{"compound": "GaIn2P2Sb", "space_group": "Imm2, #44", "method": "r2SCAN", "density [g/cm³]": 5.030, "mean distance to the nearest neighbour [Å]": 2.478, "lattice constant a [Å]": 4.230, "lattice constant b [Å]": 12.57, "lattice constant c [Å]": 5.999, "mean distance from the P site to its 4 nearest neighbours [Å]": 2.522}